Simulation summary

According to DFT (r2SCAN), orthorhombic MgIn<sub>2</sub>ZrN<sub>4</sub> in Pmm2 has a calculated energy gap of 0.7 eV. At the PET-MAD-S 1.6 (machine-learned potential) level, orthorhombic PdAgCuS<sub>4</sub> in Imma shows a volume per atom of 19 A^3/atom. According to DFT (r2SCAN), hexagonal SrAg<sub>3</sub> in P6<sub>3</sub>/mmc has a ΔE (vs. R-3m phase) of -18.31 meV per atom. According to WC, orthorhombic Sc<sub>2</sub>MnNi<sub>3</sub> in Cmmm has a density of electronic states g(E) within roughly 0.2 eV on either side of the Fermi level of 0.711 states/eV per atom, an electron spin polarization in an energy window around E<sub>F</sub> of -23.63 % and a maximum local spin moment of 3.335 μ_B. At the EV93 level, tetragonal YZr<sub>2</sub>Co<sub>3</sub> in P4/mmm (remark: doubtful) shows a density of electronic states g(E) within roughly 0.2 eV on either side of the Fermi level of 0.510 states/eV per atom and a maximum local spin moment of 1.049 μ_B. At the DFT-PBEsol level, trigonal SrRu<sub>2</sub>O<sub>6</sub> in P-31m shows a volume per atom of 13 A^3/atom. At the DFT (r2SCAN) level, NaPrRuH6 in F-43m shows a formation enthalpy of -0.6 eV atom⁻¹. At the DFT (LDA) level, hexagonal VNbSe<sub>2</sub>Te<sub>2</sub> in P-6m2 shows a net magnetization of 0.1 Bohr magnetons per atom. According to BLYP, orthorhombic LiMgIr<sub>4</sub>Sn<sub>4</sub> in Pmm2 (biaxially strained by -0.75% in the (001) plane) has a density of electronic states g(E) within roughly 0.2 eV on either side of the Fermi level of 0.413 states/eV per atom. According to HSE06+D3(BJ), monoclinic TaPt<sub>3</sub>Se<sub>8</sub> in C2/m (P = 4 GPa) has a volume per atom of 19 A^3/atom. At the r²SCAN+rVV10 level, hexagonal RhCo<sub>5</sub> in P-62m shows a net magnetization of 1.6 Bohr magnetons per atom. According to DSH, trigonal ZrSe<sub>2</sub>O<sub>6</sub> in P-3m1 has a calculated energy gap of 6.7 eV. According to PET-MAD-S 1.6 (machine-learned potential), monoclinic HfTi<sub>4</sub>N in C2/c (biaxially strained by +3.6% in the (010) plane) has a volume per atom of 17 A^3/atom. At the PET-MAD-S 1.6+D3(BJ) (machine-learned potential) level, orthorhombic Rb<sub>2</sub>I<sub>3</sub>BrF<sub>2</sub> in Cmcm (ordered Amm2 structure with 50% unlike-atom pairs) shows a highest phonon frequency at q = 0 for the cell used in the calculation of 308.2 cm^-1 and a ΔE vs. I4mm order of -5.156 meV per atom. At the EAM (force field) level, tetragonal Al<sub>3</sub>Cu<sub>4</sub> in I4/mmm (-1% [001] uniaxial strain) shows a volume per atom of 14 A^3/atom. According to PBEsol+DMFT, rhombohedral Mo<sub>3</sub>Co<sub>2</sub>Cu<sub>3</sub> in R32 (in the unit cell of Mo<sub>3</sub>Ir<sub>2</sub>Cu<sub>3</sub>) has a maximum long-time d-shell magnetic moment in the paramagnetic phase of 0.362 μ_B, a largest instantaneous d-shell magnetic moment of 1.821 μ_B and a quasiparticle mass enhancement of 1.402.